interstitial H near the interface of amorphous Al2O3 on ZnO(11-20) (5.5 Å into the ZnO layer from interface 1, coordination 1 O (q = +1) and 3 Zn (q = -1)) was studied in TASK (remark: one site in one model; the same calculation in HSE06 missed its lab check), where its trap energy E_T − E_V for the +1/-1 transition, with respect to the ZnO valence band equals 2.18 eV.

Within ωB97M-V/C-PCM//B3LYP-D4, the aqueous cleavage of the Si-O bond of Si(OH)3-OSO2OH (a cluster model of SiO2 in sulfuric acid) by OH⁻ with N(CH3)4⁺ (3 further explicit waters, etchant at 1 mol/L, its parts already together, associative path) (remark: this method missed its lab check; the change with temperature is unreliable; rough, as its top isn't a saddle) is found to have a common logarithm of the transition-state theory (TST) rate per bond per second with 1 molar pre-associated etchant at 80 °C of 3.8.

The recoil ejection of Cl from the surface of initially bare cubic TaN(100), then modified (added Cl: 2.6 per nm²) (kick along the outward normal to the Cl atom, which has 1 Cl-Ta bond to the surface and is outermost, 0.77 nm² cell at 0 K, one trajectory after a recoil of 4.657 eV) was studied in r2SCAN molecular dynamics (remark: the fragment may still share charge with the slab where its flight was stopped), where its maximum restoring force F_max on Cl equals 2.14 eV/Å, its chlorine height increase Δh at peak force equals 0.60 Å, its angle between the flight direction and the surface normal as the Cl comes clear equals 2 °, its kinetic energy of the outgoing chlorine atom transverse to the surface normal as it comes free equals 0.00 eV, its E_kin of the slab at the instant the ejected Cl clears the surface equals 0.10 eV and its displacement of the most displaced slab atom as the chlorine atom clears the surface equals 0.12 Å.

An In atom (bonded to 5 O; to 6 O without the defect; 2.48 Å from the defect) at an O vacancy (charge 0; the missing O was bonded to 2 In and 2 Ga; nearest metals Ga at 1.6 Å, In at 1.8 Å, In at 2.5 Å, Ga at 2.8 Å and Zn at 2.9 Å) in amorphous In-Ga-Zn oxide (In:Ga:Zn = 2:3:1) was studied in LAK on r2SCAN geometries (remark: such values missed their lab check, which had only other elements; a learned potential made the glass), where its indium-115 quadrupolar coupling C_Q equals 258 MHz.

Within RPBE on r2SCAN geometries, vacancy-assisted La migration in IrO2 [P42/mnm] (on the Ir sublattice, in a pair with one Ir vacancy) (remark: not checked against measurements; a structure wasn't relaxed in its final electronic state; the host rearranges differently round the pair and the lone vacancy) is found to have a solute–vacancy binding enthalpy at 0 K (positive when the pair is bound) of 0.89 eV.

An I atom (in I3Si; bonded to Si, and to Ti of the surface; one of 2 alike) of reacted SiI4 (split into I3Si (on Ti) and I (on Ti)) on clean TiN(100) (coverage 0.86 × 10¹⁴ cm⁻²) was studied in r2SCAN ΔSCF on r2SCAN+rVV10 geometries (remark: its lab check passed, but had no case like this; other products may be lower), where its I 3d5/2 binding energy (referenced to the Fermi level, calibrated to one measured line) equals 620.26 eV.

Within r²SCAN, interstitial O near the interface of SiO2 on Si(001) (7.0 Å into the Si from interface 1, bonded to 2 Si at charge 0, Fermi level at the VBM of Si, against O2 molecules) (remark: one site in one model; not checked against measurements) is found to have an E^f (q = 0) of -2.87 eV.

Within r2SCAN+rVV10, polar Pca2₁ ZrO2 containing La on 6.25% of cation sites together with compensating O-site vacancies on 1.56% of O sites (ε_xx = ε_yy = +3% referred to the polar phase's (111) plane, this phase's own lowest-energy orientation, one SQS realization, Zr30La2O63) is found to have a mean atomic charge of La from Bader analysis of 2.15 e, a mean atomic charge of Zr from Bader analysis of 2.68 e and a mean atomic charge of O from Bader analysis of -1.35 e.